Ca4ScS5 (space group I4/mmm) by r²SCAN -> real relative permittivity (n² − k²) at 633 nm 3.3, imaginary part of the relative permittivity at 633 nm 0.22
Hf2WAu (space group P4/mmm) by r²SCAN -> real relative permittivity (n² − k²) at 633 nm 3.1, imaginary part of the relative permittivity at 633 nm 15